DFT results

bare Mo(110) surface, ordered monolayer of the carboxylic acid C13H23F3O2 (R-COOH → RCOO* + ½ H2, R = 12,12,12-trifluorododecyl), molecules packed at 4.77 per nm², 1 to a cell by rev-vdW-DF2 (remark: not checked against measurements) -> work function of the uncoated surface 4.83 eV
gaseous Si(CF3)Cl2, name: dichloro(trifluoromethyl)silicon by ωB97M-V//ωB97X-D3(BJ) -> Si 3p share of the extra electron's orbital in the relaxed anion 38 %, Si 3s share of the extra electron's orbital in the relaxed anion 28 %, Cl 3p share of the extra electron's orbital in the relaxed anion 22 %, root-mean-square radius of the extra electron's orbital in the relaxed anion 1.9 Å
RP-phase Sr2TiO4 with 2 Sn_Ti per 4 f.u., lowest arrangement found, stress-free, space group Cmmm by HSE06 on r2SCAN+rVV10 geometries (remark: not checked against measurements; its symmetry isn't settled) -> theoretical band gap 4.96 eV
3C-SiC (F-43m) with As on 1.56% of the C sites (7.6×10²⁰ cm⁻³), periodic array of neutral dopants, at the undoped r2SCAN lattice, no spin-orbit coupling by TASK on r2SCAN geometries (remark: the same calculation in HSE06 missed its lab check) -> optical effective mass of the electrons 0.319 m_e, unscreened plasma energy 1.81 eV
Ir(111)-(2×2) with 0.25 ML of O in fcc sites, C atom (in CH3Ga; bonded to 3 H and Ga) of reacted GaMe3 (split into CH3Ga (on Ir) and 2 × CH3 (on Ir)), adsorbed at an areal density of 0.98/nm² by r2SCAN ΔSCF on r2SCAN+rVV10 geometries (remark: not checked against measurements; other products may be lower) -> core-level C 1s binding-energy shift (relative to C bonded to 3 H and Ga in gaseous GaMe3, after adding the adsorbate-free surface's work function) -0.18 eV, initial-state part of the C 1s shift (relative to C bonded to 3 H and Ga in gaseous GaMe3, after adding the adsorbate-free surface's work function) 1.87 eV, final-state (screening) part of the C 1s shift (relative to C bonded to 3 H and Ga in gaseous GaMe3, after adding the adsorbate-free surface's work function) -2.05 eV
reaction Pt(CH3)3(Cp)* → Pt(CH3)2(Cp)* + CH3* on Si-terminated PtSi(011) (axes b < a < c) by harmonic transition-state theory on r2SCAN+rVV10//rev-vdW-DF2 (remark: the same calculation in rev-vdW-DF2 missed its lab check on barriers) -> log10 of the forward rate constant in s⁻¹ (200 °C) 8.1, log10 of the forward rate constant in s⁻¹ (300 °C) 8.8, log10 of the forward rate constant in s⁻¹ (400 °C) 9.4, log10 of the backward rate constant in s⁻¹ (300 °C, per site at unit coverages) -19.4, log10 of the reaction probability per collision from the gas (300 °C) -0.4
carbon (space group Fd-3m, No. 227), substitutional bismuth atom (Bi_C) by DD-RSH-CAM (remark: this method missed its lab check) -> highest stable charge 1 e, lowest stable charge -1 e
clean Co(0001) surface, O atom (in C5MoO5; bonded to C and Mo) of reacted Mo(CO)6 (split into C5MoO5 (on Co) and CO (on Co)), adsorbed at an areal density of 1.19/nm² by RPBE ΔSCF on r2SCAN+rVV10 geometries (remark: its lab check passed, but had no case like this; other products may be lower) -> core-level O 1s binding energy (from the Fermi level, calibrated to one measured line) 531.05 eV
chlorine substituting for nickel at the Σ5 (310)[001] symmetric tilt grain boundary in fluorite NiSi2, area per solute atom of 0.92 nm² by DFT (r2SCAN) (remark: not checked against measurements; a lower, rearranged form isn't counted; the fracture surfaces are metastable; the cut leaves faces that lie above the crystal's plain ones) -> Rice-Wang change in the work of separation per solute atom (negative if embrittling) (solute at its most stable site on either fracture surface) -3.82 eV, change in the work of separation per area (solute at its most stable site on either fracture surface) -0.67 J/m², free-surface segregation energy from a substitutional site in bulk NiSi2 (negative if bound) (solute at its most stable site on either fracture surface) -7.03 eV
gas-phase reaction ZnBr → Zn + Br by PBE0-D3(BJ) -> bond dissociation enthalpy at 298 K 172.3 kJ/mol, reaction entropy at 298 K and 1 bar 80 J/(mol K)
amorphous InZnO_x (In/Zn = 5/1), In atom (bonded to 4 O; 2.99 Å from the defect) at an O vacancy (charge 0; the missing O was bonded to 3 In and 1 Zn; nearest metals In at 1.8 Å, Zn at 2.4 Å, In at 2.6 Å, In at 2.7 Å and In at 3.0 Å) by LAK on r2SCAN geometries (remark: such values missed their lab check, which had only other elements; a learned potential made the glass; it may ionize in a larger cell) -> quadrupole coupling C_Q of ¹¹⁵In 280 MHz
La-doped wurtzite Al0.75Sc0.25N with La on 16.7% of cation sites, (0001) film, in-plane biaxial strain +3%, a single quasi-random Al28Sc12La8N48 configuration by r2SCAN+rVV10 -> mean Born effective charge of N (perpendicular to c) -2.96 e, mean Born effective charge of N (along c) -3.12 e